GaIn2NAs2 in Imm2 was studied in r²SCAN, where its volume equals 21.6 Å³ per atom.
ordered Mo0.5W0.5SeTe in P-6m2 was studied in r2SCAN+rVV10, where its shear modulus (Hill average) equals 33.86 GPa, its Young's modulus (Hill average) equals 81.43 GPa, its elastic constant C11 equals 164.5 GPa, its elastic constant C12 equals 36.44 GPa and its elastic constant C13 equals 11.21 GPa.
Within GGA-PBEsol, Cd2Zn2S3Se in Amm2 (remark: without LO-TO splitting) is found to have a highest zone-center phonon of 304 cm⁻¹.
Cu2CaP4 in I4/mmm was studied in HSE, where its formation energy equals -0.34 eV per atom.
Within MACE-MPA-0 (machine-learned potential), ordered Cs0.4K0.6Cl0.2I0.8 in Immm is found to have a shear modulus (Hill average) of 4.98 GPa, a Young's modulus (Hill average) of 12.85 GPa, a highest zone-centre vibration of the computed cell of 135.9 cm⁻¹, a Poisson's ratio (Hill average) of 0.290, a longitudinal speed of sound in a polycrystal of 2.309 km/s and a transverse speed of sound in a polycrystal of 1.256 km/s.
Within r²SCAN, Mo6B3C in Amm2 (-1.5% biaxial strain in the (001) plane) is found to have a theoretical band gap of 0.00 eV.
Within r2SCAN+rVV10, PtSc in Cmcm is found to have a density of states within about 0.2 eV of the Fermi level of 0.708 states/eV per atom and a mean Fermi velocity of 4.145 10⁵ m/s.
Within r²SCAN, ordered SnTe0.25Se0.25S1.5 in R3m is found to have a formation energy of -0.44 eV per atom.
ZnAl2Te4 in P-42m was studied in DFT-LDA, where its volume equals 28.7 Å³ per atom.
Within GGA-PBEsol, SiGeN2O in P1 (biaxially strained by +1.5% in the (001) plane) is found to have an energy relative to the unstrained cell of 3.893 meV/atom and a mean in-plane stress, positive in tension of 3.489 GPa.
CsBiSTe in R3m was studied in HSE, where its theoretical band gap equals 1.86 eV.
NbTiCN in R-3m was studied in r²SCAN, where its phonon-limited resistivity at 300 K equals 30.8 μΩ cm.